First-principles data

rhombohedral Li2MgSi2O6 (space group R-3)
functional: PBE
mean electron mass: 0.44 m_e

monoclinic Mg4ZnS5 (space group C2/m)
functional: r2SCAN
mean electron mass: 0.39 m_e